Calculated properties

crystal & method & result \\
\hline
B for Si in plane 3 (site 1, with 4 Si as neighbours) at a contact of amorphous Ti0.50Si0.50 on Si, sample 11 & HSE06+SOC & segregation energy with respect to a bulk site -0.99 eV; electron barrier height shift 0.360 eV \\
P for Si in plane 5 (site 4, with 4 Si as neighbours) at a contact of amorphous Ti0.50Si0.50 on Si, sample 14 & r²SCAN (VASP, unrelaxed, k points: 4) & segregation energy with respect to a bulk site -0.1 eV; electron barrier height shift -0.618 eV \\
substitutional Al on Ge site 2, coordinated by 3 Ti, 2 Ge and 1 Si, in atomic layer 1 of the Si$_{0.5}$Ge$_{0.5}$/amorphous Ti$_{0.50}$(Si,Ge)0.50 interface (sample 10) & HSE06+SOC & segregation energy with respect to a bulk site -0.51 eV; electron barrier height shift 0.071 eV \\
Al for Si in plane 5 (site 3, with 4 Si as neighbours) at a contact of amorphous Ti0.50Si0.50 on Si, wide sample 3 & HSE06+SOC & segregation energy with respect to a bulk site -0.93 eV; electron barrier height shift 0.440 eV \\
As at film void site 1 (neighbors Ti ×4, Ge ×2, Si ×1) in a-Ti$_{0.62}$(Si,Ge)0.38/Si$_{0.5}$Ge$_{0.5}$ contact stack sample #4 & HSE06+SOC & segregation energy with respect to a bulk site -0.89 eV; electron barrier height shift 0.032 eV \\
substitutional C on Si site 3 (3 Co and 2 Si neighbors) in layer 1 of the a-Co$_{0.50}$Si$_{0.50}$/Si interface (sample 4) & HSE06 (VASP, unrelaxed, k points: 2) & segregation energy with respect to a bulk site 0.69 eV \\
B-for-Si substitution in layer 2 of a-Ti$_{0.50}$(Si,Ge)0.50/Si$_{0.5}$Ge$_{0.5}$ interface sample 13 (site 1, NN: 1 Ge + 3 Si) & r²SCAN (our DFT code, on VASP's structure) & segregation energy with respect to a bulk site -0.19 eV; electron barrier height shift 0.130 eV \\
Ga for Si in plane 2 (site 3, with 4 Si as neighbours) at a contact of amorphous Ni0.50Si0.50 on Si, sample 4 & HSE06+SOC & segregation energy with respect to a bulk site -0.39 eV; electron barrier height shift 0.264 eV \\
C for Ge in the film (site 3, with 5 Ti, 1 Ge and 1 Si as neighbours) at a contact of amorphous Ti0.50(Si,Ge)0.50 on Si0.5Ge0.5, sample 13 & HSE06+SOC & segregation energy with respect to a bulk site -1.49 eV; electron barrier height shift -0.245 eV \\
a-Ti$_{0.50}$(Si,Ge)0.50/Si$_{0.5}$Ge$_{0.5}$ (contact sample 9, dopant: Sb on Ge, plane 5, site 3, NN: 3 Ge, 1 Si) & HSE06+SOC & segregation energy with respect to a bulk site -0.28 eV; electron barrier height shift -0.960 eV \\
substitutional Ga on Ge site 4, coordinated by 3 Ti, 2 Ge and 1 Si, in atomic layer 1 of the Si$_{0.5}$Ge$_{0.5}$/amorphous Ti$_{0.50}$(Si,Ge)0.50 interface (sample 9) & HSE06+SOC & segregation energy with respect to a bulk site -0.78 eV; electron barrier height shift 0.161 eV \\
substitutional Sn on Si site 1 (1 Ti and 3 Si neighbors) in the film of the amorphous Ti$_{0.50}$Si$_{0.50}$/Si contact (sample 10) & HSE06+SOC & segregation energy with respect to a bulk site -0.18 eV; electron barrier height shift -0.019 eV \\
in-film S-on-Si substitution with 5 Ti and 3 Si neighbours at the a-Ti$_{0.50}$Si$_{0.50}$-on-Si contact (site 8, wide sample 9) & r²SCAN (VASP, relaxed, k points: 3) & segregation energy with respect to a bulk site -2.14 eV; electron barrier height shift 0.019 eV; dopant-induced volume change 8.01 Å³ \\
Se-for-Si substitution in layer 3 of a-Ti$_{0.33}$(Si,Ge)0.67/Si$_{0.5}$Ge$_{0.5}$ interface sample 4 (site 2, NN: 1 Ge + 3 Si) & r²SCAN (our DFT code, on VASP's structure) & segregation energy with respect to a bulk site -0.85 eV; electron barrier height shift -0.170 eV \\
Sb for Si in plane 3 (site 1, with 4 Si as neighbours) at a contact of amorphous Ti0.50Si0.50 on Si, sample 17 & HSE06 (our DFT code, unrelaxed, spin orbit: False) & segregation energy with respect to a bulk site -0.25 eV; electron barrier height shift -0.582 eV \\
Si$_{0.5}$Ge$_{0.5}$ contacted by an amorphous Ti$_{0.50}$(Si,Ge)0.50 film containing sulfur on germanium site 9 (adjacent to 5 Ti, 1 Ge and 2 Si, sample 4) & HSE06+SOC & segregation energy with respect to a bulk site -2.41 eV; electron barrier height shift 0.045 eV \\
As-on-Si defect in atomic layer 3 (site 4, next to 4 Si atoms) of the Si/amorphous Ti$_{0.50}$Si$_{0.50}$ junction, sample 26 & HSE06 (VASP, unrelaxed, k points: 2) & segregation energy with respect to a bulk site -0.27 eV; electron barrier height shift -0.313 eV \\
substitutional C on Si site 11 (7 Ti and 2 Si neighbors) in the film of the amorphous Ti$_{0.50}$Si$_{0.50}$/Si contact (sample 7) & HSE06+SOC & segregation energy with respect to a bulk site -0.37 eV; electron barrier height shift 0.04 eV \\
P-for-Si substitution in layer 2 of a-Ti$_{0.50}$(Si,Ge)0.50/Si$_{0.5}$Ge$_{0.5}$ interface sample 12 (site 2, NN: 2 Ge + 2 Si) & HSE06+SOC & segregation energy with respect to a bulk site -0.68 eV; electron barrier height shift -0.678 eV \\
Sb for Si in plane 2 (site 1, with 4 Si as neighbours) at a contact of amorphous Co0.50Si0.50 on Si, sample 4 & r²SCAN (VASP, relaxed, k points: 4, spin orbit: False) & segregation energy with respect to a bulk site -0.71 eV; electron barrier height shift -0.320 eV; dopant-induced volume change 8.52 Å³ \\
amorphous Ti$_{0.33}$(Si,Ge)0.67 contact on Si$_{0.5}$Ge$_{0.5}$ (sample 2) with In in place of the plane-1 Si atom at site 2 (adjacent to 1 Ti, 2 Ge and 2 Si) & HSE06+SOC & segregation energy with respect to a bulk site -0.81 eV; electron barrier height shift -0.006 eV \\
Ga-on-Si defect in atomic layer 2 (site 1, next to 4 Si atoms) of the Si/amorphous Ti$_{0.50}$Si$_{0.50}$ junction, sample 14 & HSE06+SOC & segregation energy with respect to a bulk site -1.04 eV; electron barrier height shift 0.182 eV \\
Sb-on-Si defect in atomic layer 4 (site 1, next to 4 Si atoms) of the Si/amorphous Pt$_{0.50}$Si$_{0.50}$ junction, sample 3 & HSE06+SOC & segregation energy with respect to a bulk site -0.88 eV; electron barrier height shift -1.036 eV \\
substitutional P on Si site 1 (1 Co and 4 Si neighbors) in the film of the amorphous Co$_{0.50}$Si$_{0.50}$/Si contact (sample 2) & HSE06 (our DFT code, unrelaxed, k points: 2) & segregation energy with respect to a bulk site -0.82 eV; electron barrier height shift -0.370 eV \\
Sn for Si in plane 2 (site 1, with 4 Si as neighbours) at a contact of amorphous Mo0.33Si0.67 on Si, sample 2 & r²SCAN (VASP, unrelaxed, k points: 4, spin orbit: False) & segregation energy with respect to a bulk site -0.06 eV; electron barrier height shift -0.02 eV \\
In-on-Si defect in atomic layer 4 (site 1, next to 4 Si atoms) of the Si/amorphous Ti$_{0.50}$Si$_{0.50}$ junction, sample 11 & r²SCAN (VASP, unrelaxed, k points: 4, spin orbit: False) & segregation energy with respect to a bulk site -0.76 eV; electron barrier height shift 0.439 eV \\